Calculated properties

At the harmonic transition-state theory on RPBE//rev-vdW-DF2 level, the reaction CHCHCHCHC* → CCHCHCHC* + H* on Ru(0001) shows a decadic logarithm of the forward rate coefficient in s⁻¹ at 200 °C of 12.4, a decadic logarithm of the forward rate coefficient in s⁻¹ at 300 °C of 12.5, a decadic logarithm of the forward rate coefficient in s⁻¹ at 400 °C of 12.7 and a log10 of the reverse rate constant in s⁻¹ at 300 °C, per site at unit coverages of 8.1.
According to harmonic transition-state theory on optB88-vdW//rev-vdW-DF2, the CHCCHC* fragmentation step giving CCHC* + CH* on an Ir(111) slab (remark: the same calculation in rev-vdW-DF2 missed its lab check on barriers; a much lower path may exist) has a decadic logarithm of the forward rate coefficient in s⁻¹ at 200 °C of -0.5, a decadic logarithm of the forward rate coefficient in s⁻¹ at 300 °C of 1.9, a decadic logarithm of the forward rate coefficient in s⁻¹ at 400 °C of 3.5 and a log10 of the reverse rate constant in s⁻¹ at 300 °C, per site at unit coverages of 1.4.
According to harmonic transition-state theory on rev-vdW-DF2, the reaction CF4* → CF3* + F* on Rh(211) (remark: this method missed its lab check on barriers) has a decadic logarithm of the forward rate coefficient in s⁻¹ at 200 °C of -2.9, a decadic logarithm of the forward rate coefficient in s⁻¹ at 300 °C of 0.0, a decadic logarithm of the forward rate coefficient in s⁻¹ at 400 °C of 2.0, a log10 of the reverse rate constant in s⁻¹ at 300 °C, per site at unit coverages of -7.0 and a base-10 logarithm of the reactive sticking coefficient at 300 °C of -13.3.
According to harmonic transition-state theory on optB88-vdW//rev-vdW-DF2, splitting of chemisorbed CH2NH into adsorbed CH2N and a hydrogen adatom on Si-terminated Mo3Si(110) (remark: the same calculation in rev-vdW-DF2 missed its lab check on barriers) has a decadic logarithm of the forward rate coefficient in s⁻¹ at 200 °C of 0.9, a decadic logarithm of the forward rate coefficient in s⁻¹ at 300 °C of 3.0, a decadic logarithm of the forward rate coefficient in s⁻¹ at 400 °C of 4.6, a log10 of the reverse rate constant in s⁻¹ at 300 °C, per site at unit coverages of 3.8 and a base-10 logarithm of the reactive sticking coefficient at 300 °C of -1.0.